| compound | symmetry | system | method | remark | result |
|---|---|---|---|---|---|
| Ag-Hf-Pd compound AgHfPd2 | P4/mmm | - | HSEsol | - | theoretical band gap 0.0 eV |
| Mn-Co-Zn compound Mn2CoZn | P4mm | -0.75% biaxial strain in the (100) plane | DFT (r2SCAN) | - | mean atomic volume 13 Å³/atom |
| InSbSSe2 | P3m1 | - | DD-RSH-CAM | - | theoretical band gap 0.8 eV |
| C4Nb2SiTa | P3m1 | - | WC | doubtful: it includes the strain energy of another functional's geometry | enthalpy of formation 0.1 eV atom⁻¹ |
| magnesium cadmium zinc selenide (MgCdZnSe3) | Imm2 | - | hybrid DFT (HSE06) | - | theoretical minimum direct band gap 2.328 eV |
| Al4TeS3 | Cm | - | TASK | - | theoretical band gap 2.2 eV |
| lithium tantalum oxide (Li7TaO6) | R3 | -1.2% biaxial strain in the (0001) plane | HSE06+BSE | - | binding energy of the lowest Q = 0 exciton 1.913 eV; lowest dipole-allowed exciton energy 4.322 eV; index of refraction at 589 nm (excitons included) 2.000 |
| gallium scandium oxide (Ga3ScO6) | R-3 | - | r²SCAN+D3(BJ) | - | electron effective mass 0.30 m_0 |
| Mg-Y-Au compound MgY2Au | P4/mmm | - | DFT (r2SCAN) | - | mean atomic volume 25 Å³/atom |
| SrH2CaO2BrCl | Cm | - | DFT-PBEsol | - | lowest zone-center optical phonon frequency (negative if imaginary) 68.28 cm^-1; mean clamped-ion dielectric constant 3.018; n∞ (orientational average) 1.737 |
| Na2TaBiO6 | R3 | +1.6% biaxial strain in the (0001) plane, other dimensions held | DFT-PBEsol | - | theoretical minimum direct band gap 1.481 eV |
| NaSSe2Tl | Cm | - | WC | - | directionally averaged hole effective mass (harmonic mean) 0.333 m_0 |
| cesium iron fluoride (CsFeF6) | R-3m | - | DFT-PBEsol | - | enthalpy of formation -2.2 eV atom⁻¹ |
| Fe-Ir compound Fe4Ir | I4/m | - | DFT-PBEsol | - | enthalpy of formation 0.0 eV atom⁻¹ |
| Pb2SSe3Sn2 | Pmm2 | +1.5% uniaxial strain along [010], other dimensions held | DFT (r2SCAN) | - | lowest zone-center optical phonon frequency (negative if imaginary) -115.4 cm^-1 |
| HgGa4P4Se | R3m | - | DFT (r2SCAN) | - | electron effective mass 0.11 m_0 |
| Y-Zn-In compound Y2ZnIn | Fm-3m | +1% biaxial strain in the (110) plane | DFT (r2SCAN) | - | lowest zone-center optical phonon frequency (negative if imaginary) 103.2 cm^-1 |
| W2AlNi | Pmm2 | on the lattice of W2IrNi | hybrid DFT (HSE06) | - | electronic DOS in a window of about ±0.2 eV centered on the Fermi energy 0.669 states/eV per atom; average electron speed at the Fermi level 3.037 10⁵ m/s |
| vanadium tungsten antimonide (VWSb4) | Cm | - | DFT (r2SCAN) | - | enthalpy of formation 0.1 eV atom⁻¹ |
| Ga2AlSbAs2 | C222 | - | hybrid DFT (HSE06) | - | mean atomic volume 20 Å³/atom |
| scandium nickel arsenide (Sc2NiAs) | Amm2 | -1% biaxial strain in the (001) plane | hybrid DFT (HSE06) | - | theoretical band gap 0.0 eV |
| SrAl2C2 | P-3m1 | - | DFT (r2SCAN) | doubtful | κph ∥ c at 300 K 14.66 W/(m K) |
| Cr-Mo-Ru compound CrMo3Ru2 | R-3m | +1.2% biaxial strain in the (11-20) plane | hybrid DFT (HSE06) | - | theoretical band gap 0.0 eV |
| As2O2Sr2Te3 | C2/m | - | DFT-PBEsol | - | directionally averaged hole effective mass (harmonic mean) 0.229 m_0; GH 23.95 GPa; Hill Young's modulus EH 58.93 GPa; Hill-averaged Poisson ratio 0.230; polycrystalline longitudinal sound velocity 3.490 km s⁻¹ |